{"compound": "Ti₂CTe", "space_group": "P6₃/mmc, #194", "method": "DFT (r2SCAN)", "reflectance (450 nm) [%]": 41, "reflectance (550 nm) [%]": 43, "reflectance (633 nm) [%]": 43, "reflectance (650 nm) [%]": 44}
{"compound": "Sc6FeS2", "space_group": "P-62m", "method": "DFT (r2SCAN)", "reflectance (450 nm) [%]": 44, "reflectance (550 nm) [%]": 48, "reflectance (633 nm) [%]": 50, "reflectance (650 nm) [%]": 50}
{"compound": "SrGaSn", "space_group": "P-6m2", "method": "DFT (r2SCAN)", "reflectance (450 nm) [%]": 40, "reflectance (550 nm) [%]": 48, "reflectance (633 nm) [%]": 35, "reflectance (650 nm) [%]": 33}
{"compound": "Ni₄Ti₃Ge₂Si₂", "space_group": "Immm, #71", "method": "DFT (r2SCAN)", "reflectance (450 nm) [%]": 46, "reflectance (550 nm) [%]": 53, "reflectance (633 nm) [%]": 56, "reflectance (650 nm) [%]": 56}